DFT results

aqueous [Ca(C2H5O7P2)(H2O)6]⁻, distorted capped trigonal prismatic, singlet, ligand bound by 1 phosphoryl O, protonated at alcohol O and phosphoryl O; ligand, in any protonation state: 1-hydroxyethane-1,1-diphosphonate by ωB97M-V/SMD//B3LYP-D4 with no outer waters → IAO charge on Ca 1.75 e, intrinsic atomic orbital (IAO) charge of the 1-hydroxyethane-1,1-diphosphonate ligand -2.63 e, mean net charge per inner-sphere water molecule in the intrinsic atomic orbital basis -0.02 e, IAO charge on the most positive H 0.426 e